Simulation summary

PBE gives MgAl2S4 (Fd-3m) a crystal density of 2.558 g cm⁻³, a mean distance to the closest neighbouring atom of 2.433 angstrom, a unit-cell parameter a of 10.24 angstrom and an average nearest-neighbor distance at the 4-coordinate Mg site of 2.429 angstrom.
r2SCAN gives Au₃Cu (No. 221) (+2% strain applied along the [001] axis) a crystal density of 16.76 g cm⁻³, a mean distance to the closest neighbouring atom of 2.814 angstrom, a minimum first-shell distance around Cu of 2.814 angstrom, a distance from Cu to its farthest first-shell neighbor of 2.855 angstrom and an average lateral strain of -0.832 %.